Simulation summary

| Crystal | Space group | Theory | Remark | Volume [Å³ per atom] |
|---|---|---|---|---|
| Ni₄MnGe₃ | Im3̄m, No. 229 | HSE06 hybrid DFT | not the ground state | 12.3 |